formula, functional, remark, result
amorphous Si65Al35 oxynitride with 22% N, r2SCAN with HSE06's shift, a learned potential made the glass, calculated band gap energy by the Tauc method 5.82 eV; RI at 633 nm 1.672
"glassy W–Si–B (61 at.% W, 10 at.% Si and 29 at.% B)", r2SCAN, a learned potential made the glass, mass density ρm 15.11 g/cm3; average atomic coordination 11.3; mean nearest-neighbour bond distance 2.635 Å; formation energy E_f 0.0786 eV/atom
Pb0.5Bi0.3Ba0.2Ox glass, r2SCAN with HSE06's shift, a learned potential made the glass, calculated band gap energy by the Tauc method 2.71 eV; RI at 633 nm 2.316
amorphous Si94Y6 oxynitride with 35% N, r2SCAN+rVV10, a learned potential made the glass, mass density ρm 2.807 g/cm3; Young modulus 127 GPa; average cation CN 4.10; mean nearest-neighbour bond distance 1.734 Å; formation energy E_f -2.25 eV/atom